Computed values

## Zr2Ni2Li [P4/mbm]
HSE03 results
density of electronic states g(E) within roughly 0.4 eV on either side of the Fermi level: 0.614 states/eV per atom

## scandium gallium aluminum nitride ScGa<sub>2</sub>AlN<sub>4</sub> [Cmmm, No. 65], germanium replacing gallium, 1 of 8 replaced
GGA-PBEsol results
energy of substitution: 1.12 eV

## AgGa6 [P4/mmm], Al substituting for Ga (12-fold site), 1 in 24
vdW-DF3-opt2 results
density of electronic states g(E) within roughly 0.4 eV on either side of the Fermi level: 0.370 states/eV per atom

## AuCu5Sn6 [R-3], (11-20) surface, 10.8 Å film
HSE results
WF: 4.43 eV

## MgScNi [P4/mmm], (110) surface, 9.0 Å film
r²SCAN results
density of electronic states g(E) within roughly 0.2 eV on either side of the Fermi level: 0.670 states/eV per atom

## magnesium cadmium zinc telluride Mg<sub>3</sub>Cd<sub>2</sub>ZnTe<sub>6</sub> [P-4m2, No. 115], antimony replacing tellurium (site 2 of 3), 1 of 24 replaced
HSE results
remark: doubtful
computed widest band gap in the vicinity of the Fermi level: 1.552 eV
M<sub>tot</sub> per cell: 1 Bohr magnetons
highest spin moment of any atom: 0.336 Bohr magnetons

## intermetallic PtAg<sub>8</sub> [I4/mmm, No. 139], (001) slab, 6.0-Å-thick slab
SOGGA results
computed energy gap: 0.00 eV

## KRb3CdP2 [R3m]
r²SCAN results
remark: doubtful
orientationally averaged effective hole mass (harmonic average): 2.704 m₀